Simulation summary

Calculations on Ca8IrPd2 in Cm, #8 with r²SCAN yield a DOS at the Fermi level of 0.53 per eV per atom.
Calculations on SrScSn in P4/nmm, #129 with r²SCAN yield a DOS at the Fermi level of 0.15 per eV per atom.
With r²SCAN, we obtain for ZrZnGa in Pnma, #62 a DOS at the Fermi level of 0.31 per eV per atom.
Calculations on YSc5Pt6 in Cmmm, #65 with r²SCAN yield a DOS at the Fermi level of 0.54 per eV per atom.
Calculations on TaNb2 in Cmmm, #65 with r²SCAN yield a DOS at the Fermi level of 1.34 per eV per atom.
With r²SCAN, we obtain for ScZrAs in P4/nmm, #129 a DOS at the Fermi level of 0.87 per eV per atom.
With r²SCAN, we obtain for Pd4AuAs in C2/m, #12 a DOS at the Fermi level of 0.38 per eV per atom.
Calculations on Mg2Pd5As in Pbam, #55 with r²SCAN yield a DOS at the Fermi level of 0.38 per eV per atom.
Calculations on AlGe in Imm2, #44 with r²SCAN yield a DOS at the Fermi level of 0.19 per eV per atom.
With r²SCAN, we obtain for Ba2MgAg4In3 in P-4m2 a DOS at the Fermi level of 0.70 per eV per atom.
Calculations on Ba2Sr3Al5Ge in P-6m2, #187 with r²SCAN yield a DOS at the Fermi level of 0.26 per eV per atom.
Calculations on SrIrSb in Pnma, #62 with r²SCAN yield a DOS at the Fermi level of 0.53 per eV per atom.
Calculations on Cu2O in Imma with r²SCAN yield a DOS at the Fermi level of 0.005 per eV per atom.
Calculations on CaY2As2 in P4/mbm, #127 with r²SCAN yield a DOS at the Fermi level of 0.17 per eV per atom.
With r²SCAN, we obtain for Sr2PtCu3Sn4 in P-4m2, #115 a DOS at the Fermi level of 0.41 per eV per atom.
With r²SCAN, we obtain for Mg2Ir2AgZn5 in P4/mbm, #127 a DOS at the Fermi level of 0.22 per eV per atom.
With r²SCAN, we obtain for Sr2InGa in P21/m a DOS at the Fermi level of 0.14 per eV per atom.
Calculations on ScMn2BC in Cmcm, #63 with r²SCAN yield a DOS at the Fermi level of 0.41 per eV per atom.
With r²SCAN, we obtain for Ba6Pd2AgAu in R3, #146 a DOS at the Fermi level of 0.49 per eV per atom.
With r²SCAN, we obtain for TiFeGe2 in P4/nmm a DOS at the Fermi level of 0.44 per eV per atom.
Calculations on Hf4CN in I41md with r²SCAN yield a DOS at the Fermi level of 0.42 per eV per atom.
Calculations on ZrTiAsP in P63mc, #186 with r²SCAN yield a DOS at the Fermi level of 0.32 per eV per atom.
Calculations on La8Ga2Si in C2/m, #12 with r²SCAN yield a DOS at the Fermi level of 0.92 per eV per atom.
Calculations on Fe3RuIr12 in P4/mmm, #123 with r²SCAN yield a DOS at the Fermi level of 0.80 per eV per atom.
With r²SCAN, we obtain for Sc6Rh7Ga16 in Fm-3m a DOS at the Fermi level of 0.54 per eV per atom.
Calculations on Ag4Al5 in C2/m with r²SCAN yield a DOS at the Fermi level of 0.32 per eV per atom.
With r²SCAN, we obtain for BaSr2Ga2Si2 in Immm a DOS at the Fermi level of 0.27 per eV per atom.
With r²SCAN, we obtain for Ti2NbFe3 in P4/mmm a DOS at the Fermi level of 0.79 per eV per atom.
With r²SCAN, we obtain for Ag3AmS3 in R-3 a DOS at the Fermi level of 0.45 per eV per atom.
With r²SCAN, we obtain for CrFe2Rh5 in Pbam, #55 a DOS at the Fermi level of 0.88 per eV per atom.
Calculations on Ca4Al5Si6 in Cmc21, #36 with r²SCAN yield a DOS at the Fermi level of 0.20 per eV per atom.
With r²SCAN, we obtain for Sr3Au4In in Immm, #71 a DOS at the Fermi level of 0.47 per eV per atom.